Calculated properties

## tetragonal Hf2ZrTiO8 (space group I-4), neutral Hf-on-Ti antisite defect (HfTi), relative to the pure elements, supercell of 48 atoms
AM05 results
remark: doubtful: it includes the strain energy of another functional's geometry
formation energy: -1.10 eV

## trigonal CdGeN2 (space group P3m1), (0001) biaxial strain ε∥ = +1%, ordered-cell indexing
PBE results
cell length a: 3.360 Å
lattice constant c: 5.815 Å